Calculations on ScHfAl4 (space group F-43m, No. 216) with LAK (remark: doubtful: it includes the strain energy of another functional's geometry) yield a formation energy from the elements of -0.52 eV atom⁻¹.
With PBEsol, we obtain for BaRhPb3 (space group I4mm) a formation energy from the elements of -0.39 eV atom⁻¹.
With OFR2, we obtain for Ag8Si (space group I4/mmm, No. 139) (remark: doubtful: it includes the strain energy of another functional's geometry) a formation energy from the elements of 0.09 eV atom⁻¹.
Measurements on CaO2 (I4/mmm) find a formation enthalpy of -157.5 kcal/mol, or -2.277 eV/atom. With HSE06, we obtain for CaO2 (space group Fm-3m) (remark: doubtful: it includes the strain energy of another functional's geometry) a formation energy from the elements of -0.68 eV atom⁻¹.
With PBEsol, we obtain for La3FeAl2O9 (space group Cmmm) (remark: doubtful) a formation energy from the elements of -3.08 eV atom⁻¹.
When MnF3 (C2/c) is measured, the formation enthalpy is -1071 kJ/mol (298.15 K). Calculations on MnF3 (space group Pm-3m) (spins ferromagnetic) with OFR2 (remark: doubtful: it includes the strain energy of another functional's geometry) yield a formation energy from the elements of -2.49 eV atom⁻¹.
With r²SCAN, we obtain for Mn3CdO4 (space group R-3m, No. 166) a formation energy from the elements of -1.68 eV atom⁻¹.
With PET-OMat-S (machine-learned potential), we obtain for Ta3Co4Ge4 (space group Immm, No. 71) a formation energy from the elements of -0.30 eV atom⁻¹.
With PET-OMat-S (machine-learned potential), we obtain for SrPdCuZn (space group R3m, No. 160) a formation energy from the elements of -0.40 eV atom⁻¹.
With LDA, we obtain for TiW (space group P42/mmc, No. 131) (remark: doubtful: it includes the strain energy of another functional's geometry) a formation energy from the elements of -0.04 eV atom⁻¹.
With rev-vdW-DF2, we obtain for C3H5NTe2 (space group P-1, No. 2) (remark: doubtful: it includes the strain energy of another functional's geometry) a formation energy from the elements of 0.13 eV atom⁻¹.
Calculations on Mn2CoSi (space group F-43m, No. 216) with PET-OMat-S (machine-learned potential) yield a formation energy from the elements of -0.41 eV atom⁻¹.
With r²SCAN, we obtain for MgPbBi2 (space group P4/mmm) a formation energy from the elements of 0.01 eV atom⁻¹.
Calculations on Ti8AsP3Sb4 (space group I4/mmm, No. 139) with PBEsol yield a formation energy from the elements of -0.61 eV atom⁻¹.
With MS1, we obtain for Hf2SnSe3Te3 (space group P3m1, No. 156) (remark: doubtful: it includes the strain energy of another functional's geometry) a formation energy from the elements of -0.81 eV atom⁻¹.
Calculations on V3MnAl2C2 (space group P3m1, No. 156) with PBEsol yield a formation energy from the elements of -0.45 eV atom⁻¹.
Calculations on Pd2Te3 (space group R-3, No. 148) with MS-PBEl yield a formation energy from the elements of -0.40 eV atom⁻¹.
With PBEsol, we obtain for MgCd7O8 (space group Cm, No. 8) a formation energy from the elements of -1.23 eV atom⁻¹.
With LDA, we obtain for YPtP (space group P-6m2, No. 187) (remark: doubtful: it includes the strain energy of another functional's geometry) a formation energy from the elements of -1.43 eV atom⁻¹.
With PBEsol, we obtain for Co4Ga3Sn (space group P4/mmm, No. 123) a formation energy from the elements of -0.21 eV atom⁻¹.
Calculations on Ag2ZnSiSSe3 (space group Cm, No. 8) with LDA (remark: doubtful: it includes the strain energy of another functional's geometry) yield a formation energy from the elements of -0.32 eV atom⁻¹.
With HSE06, we obtain for V3Cu (space group Cmmm, No. 65) a formation energy from the elements of 0.01 eV atom⁻¹.
With r²SCAN, we obtain for Pd2TeSeS2 (space group P1, No. 1) (ordered, space group P1, 44% unlike pairs) (remark: doubtful: it includes the strain energy of another functional's geometry) a formation energy from the elements of -0.31 eV atom⁻¹.
Calculations on CuTa2W5 (space group Pm, No. 6) with HSE06 yield a formation energy from the elements of 0.15 eV atom⁻¹.